Simulation summary

Ag1 Li1 Mo1 O4(100) surface in I4̄, #82, 5.0 Å thin film by HSEsol => computed E_gap 4.43 eV
Mg2 S1 Se2 Zn1(100) surface in Cmc2₁, #36, 6.2 Å thin film by PBEsol => E_surf 0.54 J/m2
As1 Sc2 Se1 in P4/mmm, #123, neutral argon at an interstitial site (Arᵢ), supercell size: 32 atoms, reference: pure elements by r2SCAN => E_f 7.92 eV
Ti6GaC in R-3, (11-20) surface, 7.7 Å film by r2SCAN => density of states within about 0.2 eV of the Fermi energy 1.184 states/eV per atom
As4 Cu3 Ni1 Sr2 in P4̄m2, #115, neutral nickel-on-copper antisite (Ni_Cu) (4-fold site), supercell size: 30 atoms, reference: pure elements by r2SCAN => E_f -0.14 eV
Al2 Ir3 Mo1(110) surface in P4/mmm, #123, 8.1 Å thin film by HSE06 (remark: doubtful: it includes the strain energy of another functional's geometry) => E_surf 2.80 J/m2
Co2 Mn1 Sn1 in Fm3̄m, #225 by PBEsol+DMFT => largest lasting magnetic moment of any d shell in the paramagnetic regime 3.563 Bohr magnetons, largest instantaneous d-shell magnetic moment 3.711 Bohr magnetons
Hf2 Se6 Sn1 in C2/m, #12, isolated sheet, 2-layer by rVV10 => E_vac − E_VBM 5.90 eV
Mg5 Sn2 in C2/c, #15, neutral magnesium-on-tin antisite (Mg_Sn), cell size N_atoms = 28 by LDA => density of states within about 0.4 eV of the Fermi energy 0.337 states/eV per atom
Ge3 Ta2 Ti3 in P6₃/mcm, #193, neutral vacant tantalum site (Va_Ta), supercell size: 32 atoms, reference: pure elements by TM (remark: doubtful: it includes the strain energy of another functional's geometry) => E_f 1.80 eV
HfGa2-type TiAl₂, tantalum substitutional on titanium (Ta_Ti), 1 of 8 replaced by HSE06 (remark: doubtful: it includes the strain energy of another functional's geometry) => energy of substitution 0.52 eV
Al3 Co1 Sn2 Zr3(101̄0) surface in P6̄2m, #189, 6.0 Å thin film by r2SCAN => electron work function 3.65 eV
chalcopyrite silver thiogallate, mercury substitutional on silver (Hg_Ag), 1 of 8 replaced by optB88-vdW (remark: doubtful: it includes the strain energy of another functional's geometry) => energy of substitution 0.82 eV
N2 Sc2 Zr1 in R3̄m, #166 by BEEF-vdW (remark: doubtful: it includes the strain energy of another functional's geometry) => E_form -1.46 eV per atom
minium (lead(II,IV) oxide), arsenic substitutional on oxygen (As_O) (site 2 of 2), 1 of 16 replaced by r2SCAN => total magnetization of the cell 0.999 Bohr magnetons, highest spin magnetic moment among all atomic sites 0.325 Bohr magnetons
Cd1 Hg2 S5 Zn2 in Cm, #8 by HSE06 => crystallographic density D_x 5.731 g/cm³, average distance from each atom to its closest neighbor 2.412 Å, lattice constant a 13.43 Å, lattice parameter b 4.022 Å, lattice parameter c 9.905 Å, β angle of the conventional unit cell 119.4 degrees
Cu1 Ga1 Ni1 Rh1, (110)-oriented film, film thickness ~8 Å by r2SCAN => computed E_gap 0.00 eV
Mo3 Re1 S7 Te1 in Pm, #6, neutral vacant molybdenum site (Va_Mo) (next to 4 S and 2 Te), cell size N_atoms = 24 by HSE06+D3(BJ) => total magnetization of the cell 0.732 Bohr magnetons, highest spin magnetic moment among all atomic sites 0.478 Bohr magnetons
C2 Mn1 Pt1 V4 in Immm, #71 by AM05 (remark: doubtful: it includes the strain energy of another functional's geometry) => E_form -0.48 eV per atom
Au1 Ba1 S3 Sc1 in Cmcm, #63, neutral gold-on-sulfur antisite (Au_S) (3-fold site), cell size N_atoms = 36 by mBEEF => computed largest gap near E_F 1.522 eV, computed energy separation between the highest filled and lowest empty states 0.000 eV
CaFeC, (100) film, about 12 Å thick (on the ordered crystal's own axes), with Cd for the outermost Ca by r2SCAN => density of states within about 0.2 eV of the Fermi energy 0.477 states/eV per atom
Cu1 Li5 O4 in C2/m, #12 by TASK => median optical excitation energy 4.403 eV
Ga3 Pd1 Pt4 Sr2 in P4̄m2, #115, neutral vacant platinum site (Va_Pt) (site 3 of 3), cell size N_atoms = 30 by HSEsol => density of states within about 0.4 eV of the Fermi energy 0.347 states/eV per atom
Bi8 Pd3 Pt1(0001) surface in R3̄, #148, 11.7 Å thin film by r2SCAN+SOC => density of states within about 0.2 eV of the Fermi energy 0.450 states/eV per atom